The In_Cd defect in Mg₂Cd₂ZnTe₅ [I4̄m2] (10% In) was studied in DFT (r2SCAN) (remark: doubtful: the moment doesn't fit the electron count, so bands are partly filled on this k-mesh), where its total magnetization of the cell equals 0.750 μ_B and its largest atomic spin magnetic moment equals 0.181 μ_B.

The neutral Va_H defect (site 2 of 2) in RbH₄VO₂F₄ [C2/c] (24-atom cell) was studied in DFT (r2SCAN), where its total magnetization of the cell equals 3 μ_B and its largest atomic spin magnetic moment equals 1.577 μ_B.

Within r2SCAN+D3(BJ)-ATM, Zr substituting for Lu in LuCuO2 [R-3m] (1 in 7) is found to have a total magnetization of the cell of 0.998 μ_B and a largest atomic spin magnetic moment of 0.322 μ_B.

The Sb_Ge defect in MgAg₂GeS₄ [Pmn2₁] (1 in 4) was studied in hybrid DFT (HSE06), where its total magnetization of the cell equals 1 μ_B and its largest atomic spin magnetic moment equals 0.196 μ_B.

The Cl_O defect (site 4 of 5) in sodium triniobate [Pmmn] (1 in 32) was studied in DFT (r2SCAN) (remark: doubtful: the moment doesn't fit the electron count, so bands are partly filled on this k-mesh), where its total magnetization of the cell equals 0.659 μ_B and its largest atomic spin magnetic moment equals 0.081 μ_B.

Within DFT (r2SCAN), the As_O defect (site 1 of 2) in strontium aluminum niobate [I4/m] (1 in 24) (remark: doubtful) is found to have a total magnetization of the cell of 1 μ_B and a largest atomic spin magnetic moment of 0.355 μ_B.

Within r2SCAN+D3(BJ), the Sb_Hf defect in MgV₂HfO₆ [R3] (1 in 4) is found to have a total magnetization of the cell of 17 μ_B and a largest atomic spin magnetic moment of 2.026 μ_B.

The neutral Pᵢ defect in Al₇P₂As₅ [I4̄m2] (70-atom cell) was studied in DFT-LDA, where its total magnetization of the cell equals 1 μ_B and its largest atomic spin magnetic moment equals 0.529 μ_B.